Computed values

Compound	Space group	Method	Phonon-limited resistivity along the most conductive direction at room temperature [μΩ-cm]
Sc3Mg4Al	Immm	DFT-r2SCAN	23.97
Nb4Cu3	P6/mmm	DFT-r2SCAN	24.78